{"compound": "oxygen vacancy near the a-Al2O3/β-Ga2O3(-201) interface", "system": "3-coordinated site (all Al) in amorphous Al2O3, 2.6 Å away from interface 2", "method": "hybrid DFT (HSE06)", "remark": "one site in one model; one charge is only metastable; includes a wider rearrangement of the stack; not converged with the cell's size; a lower structure may be missing; this method missed its lab check; includes rebonding", "vertical level above valence band of β-Ga2O3 (charge +1 to +2) [eV]": 2.07, "E_rel (q: +1 → +2, after the vertical transition) [eV]": 2.34, "mass-weighted distortion ΔQ (+2/+1) [amu^½ Å]": 15.4}
{"compound": "wurtzite GaN alloyed with Gd at 16.7% of the cation sites", "system": "Ga40Gd8N48 SQS (one configuration), (0001) film strained biaxially by +2%, homogeneous +P to -P or reverse switching through the layered hexagonal structure", "method": "HSE06 on r2SCAN+rVV10 geometries", "remark": "not checked against measurements", "polarization switching barrier [meV per formula unit]": 382.9}
{"compound": "amorphous InGaZnO4 of low density (4.75 g/cm³)", "system": "O atom (bonded to 2 In, 1 Ga and 1 Zn; 3.27 Å from the defect) at an O vacancy (charge +2; the missing O was bonded to 1 In, 1 Ga and 1 Zn; nearest metals Zn at 1.7 Å, In at 2.3 Å, Ga at 2.3 Å, Ga at 3.3 Å and Zn at 3.5 Å)", "method": "HSE06 on r2SCAN geometries", "remark": "such values missed their lab check; a learned potential made the glass; the sign means little, as η is near 1", "¹⁷O quadrupolar coupling constant C_Q [MHz]": 2.63}
{"compound": "Ni(PF3) adsorbed on Ni-terminated δ-Ni2Si(100) (axes b < a < c)", "method": "r2SCAN+rVV10//rev-vdW-DF2", "remark": "the same calculation in rev-vdW-DF2 missed its lab check", "formation energy (reference phases: Ni(s), HF(g), PH3(g), H2(g)) [eV]": -3.18}
{"compound": "polar orthorhombic (Pca21) ZrO2 with La on 6.25% of the cation sites and compensating vacancies on 1.56% of the O sites", "system": "(001) film at -2% biaxial strain, one quasi-random Zr30La2O63 cell, single domain, axis 1 the long one and 3 along the polarization as counted from fluorite", "method": "r2SCAN+rVV10", "clamped-ion elastic constant C33 [GPa]": 423}
{"compound": "amorphous HfO2 with 6.7 OH per 100 Å² of surface", "system": "HfCl4 adsorbed on a full inhibitor layer of acetic acid (bound by AcOH + OH* → C2H3O2* + H2O; 6.7 per nm²), surface cell area 1.19 nm²", "method": "transition-state theory on ωB97M-V//r2SCAN+rVV10", "remark": "not checked against measurements; one patch of a glass that a learned potential made; with estimated vibrations", "Arrhenius Ea for molecular desorption at 250 °C [eV]": 1.56, "lg(k_des/s⁻¹), molecular desorption, T = 150 °C": 0.0, "lg(k_des/s⁻¹), molecular desorption, T = 250 °C": 3.6, "lg(k_des/s⁻¹), molecular desorption, T = 350 °C": 6.0}
{"compound": "HfZrO4", "space_group": "Pc", "system": "interstitial H next to interstitial O, polar orthorhombic phase, Hf and Zr in alternate (001) planes, charge -3, C1 symmetry, atom: the defect's H, with 2 Zr, 1 Hf and 5 O as neighbours", "method": "DFT (r2SCAN)", "largest principal self-force constant with all other atoms frozen [eV/Å²]": 9.87, "intermediate principal value of the onsite force-constant tensor Φii (all other atoms clamped) [eV/Å²]": 5.51, "smallest eigenvalue of the on-site force-constant matrix with all other atoms held fixed [eV/Å²]": 3.44, "ΔZPE (H − D, harmonic approximation) [meV]": 68}
{"compound": "diamond (C)", "system": "B_i center, 1E20 defects/cc, defect charge +1, free-carrier scattering off", "method": "HSE06 (partly with r2SCAN force constants) + T-matrix and Boltzmann transport", "remark": "the same calculation in r2SCAN missed its lab check on dopants that give free carriers; from a small supercell, whose images affect the defect strongly", "average rate of phonon scattering by defects at 4 THz [ns⁻¹]": 5.8, "average rate of phonon scattering by defects at 6 THz [ns⁻¹]": 79, "average rate of phonon scattering by defects at 8 THz [ns⁻¹]": 370, "average rate of phonon scattering by defects at 12 THz [ns⁻¹]": 230, "average rate of phonon scattering by defects at 16 THz [ns⁻¹]": 170, "average rate of phonon scattering by defects at 24 THz [ns⁻¹]": 110}
{"compound": "gas-phase addition of SiH4 to MoOCl3 to form Mo(SiH3)(OH)Cl3", "method": "transition-state theory with Eckart tunneling on PW6B95-D3(BJ)//ωB97X-D3(BJ)", "remark": "not checked against measurements; may be far slower at low pressure", "log10 k at 100 °C (high-pressure limit, k in cm³ molecule⁻¹ s⁻¹)": -34.0, "log10 k at 200 °C (high-pressure limit, k in cm³ molecule⁻¹ s⁻¹)": -29.9, "log10 k at 300 °C (high-pressure limit, k in cm³ molecule⁻¹ s⁻¹)": -27.1, "log10 k at 400 °C (high-pressure limit, k in cm³ molecule⁻¹ s⁻¹)": -25.1}
{"compound": "amorphous Al2O3 with 7.2 OH per 100 Å² of surface", "system": "reaction O-H* + MoCl5 → O-MoCl4* + HCl at a full inhibitor layer of (dimethylamino)trimethylsilane (bound by SiMe3(NMe2) + H* → SiC3H9* + C2H7N; 2.7 per nm²), 10 Pa gas pressure, 1.11 nm² cell", "method": "transition-state theory on rev-vdW-DF2//r2SCAN+rVV10", "remark": "not checked against measurements; one patch of a glass that a learned potential made; the slab has a lower form; with estimated vibrations", "log10 of the site-normalized net reaction rate in s⁻¹ at 250 °C, with competing channels neglected": -7.3, "log10 of the site-normalized net reaction rate in s⁻¹ at 400 °C, with competing channels neglected": -5.9, "log10 of the site-normalized net reaction rate in s⁻¹ at 550 °C, with competing channels neglected": -5.0}
{"compound": "Co + Cu system (two neutral atoms in free space)", "system": "lowest electronic state identified", "method": "scalar-relativistic r2SCAN", "HOMO energy at 0.6 Å [eV]": -5.43, "HOMO energy at 0.7 Å [eV]": -5.50, "HOMO energy at 0.8 Å [eV]": -5.30, "HOMO energy at 0.9 Å [eV]": -5.08, "HOMO energy at 1 Å [eV]": -4.36, "HOMO energy at 1.1 Å [eV]": -3.90}
{"compound": "sublimation 1/2 Rh2(C5HF6N2)4(MeCN)2(s) → RhC12F12H5N5(g) (C5HF6N2 has SMILES FC(F)(F)c1cc(C(F)(F)F)[n-]n1)", "system": "crystalline molecular solid, P-1 symmetry, primitive-cell Z = 1", "method": "rev-vdW-DF2", "remark": "this method missed its lab check on differences between like compounds; this functional's sublimation energies depend on the pseudopotentials", "magnitude of the static lattice energy (vibrations neglected) [kJ/mol]": 373.3, "estimated sublimation enthalpy ΔH_sub at 298 K (static ΔE_sub − 2RT) [kJ/mol]": 368.3}
{"compound": "amorphous In-Ga-Zn oxide (In:Ga:Zn = 1:1:2)", "system": "Zn atom (with a share of the trapped electrons; neighbours O at 1.97, 2.00 and 2.01 Å; nearest metal In at 2.53 Å; 2.34 Å from the defect) at an O vacancy holding one H (charge -1; as H on metal; the missing O was bonded to 1 In, 1 Ga and 2 Zn; nearest metals Zn at 2.1 Å, In at 2.3 Å, Zn at 2.3 Å, Ga at 2.5 Å and Ga at 3.4 Å)", "method": "DFT (r2SCAN)", "remark": "such values missed their lab check; a learned potential made the glass; metals trap two of the electrons, and in HSE06 such forms are almost never as stable as charge +1; includes a lasting rearrangement of the glass", "QCC C_Q for Zn-67 [MHz]": 17.8, "η (EFG)": 0.32}
{"compound": "the gas-phase ion-pair formation e⁻ + WH5 → WH4⁺ + H⁻ + e⁻", "method": "B2GP-PLYP-D3(BJ)//ωB97X-D3(BJ)", "remark": "not checked against measurements", "minimum energy thermochemically required for the reaction at 0 K [eV]": 10.66}
{"compound": "WCl4", "space_group": "C2/m", "method": "rev-vdW-DF2", "remark": "has imaginary modes", "top of the phonon spectrum, neglecting LO/TO splitting [cm^-1]": 387, "zero-point energy [eV per atom]": 0.037, "lattice vibrational entropy at T = 298 K per mol of formula units [J/(mol K)]": 156.9}
{"compound": "a shorted capacitor of polar (Pca21) Hf0.5Zr0.5O2 (001) between W(110) electrodes", "system": "8 cation planes thick, ordered alloy, bcc W strained to fit the film, abrupt single-domain model, polarization counted from cubic fluorite, with 1 O added for each outermost cation at its top interface, polarized toward the top interface", "method": "PBEsol on r2SCAN+rVV10 geometries", "remark": "not checked against measurements", "out-of-plane E-field in the film (negative if depolarizing) [MV/cm]": -0.3}